DFT results

DFT (PBEsol) predicts that Y3Sb (space group P1) has a density of states within about 0.4 eV of the Fermi energy of 1.362 states/eV per atom.

hybrid DFT (HSE06) gives P_Si (site 8 of 8) in Si4CGe3 (space group Pmm2) (with 6.25% phosphorus) a density of states within about 0.4 eV of the Fermi energy of 0.093 states/eV per atom.